DFT results

We ran r2SCAN meta-GGA on Ru diffusion in fcc Rh along the Σ3 (111) symmetric tilt grain boundary with tilt axis [1-10] (remark: this method missed its lab check; not relaxed in its magnetic state) and found that its energy of the segregated solute minus that at its most stable site in bulk Rh is -0.02 eV. We ran r2SCAN meta-GGA on Au diffusion along the coincidence interface of Rh(111) with Ti-terminated TiN(111) (matched at 16:13 surface cells, rotated by 13.9°, TiN strained by -0.4% and -0.4%) (remark: this method missed its lab check; an idealized interface; metastable, as the host can rebuild around the defect) and found that its energy of the segregated solute minus that at its most stable site in bulk Rh is -0.33 eV. When Al diffusion along the coincidence interface of Rh(111) with β-Si3N4(0001) (matched at 25:3 surface cells, rotated by 30°, Si3N4 strained by 2% and 2%) is calculated with DFT (PBEsol) (remark: the same calculation in r2SCAN missed its lab check; an idealized interface), the energy of the segregated solute minus that at its most stable site in bulk Rh is -0.39 eV. When S diffusion along the coincidence interface of Rh(111) with Al-terminated α-Al2O3(0001) (3:1 supercell match, relative rotation 30°, with the strain (-2.2% and -2.2%) applied to Al2O3) is calculated with DFT (PBEsol) (remark: the same calculation in r2SCAN missed its lab check; an idealized interface; the cell's two interfaces act on each other across the thin layer), the energy of the segregated solute minus that at its most stable site in bulk Rh is -1.26 eV.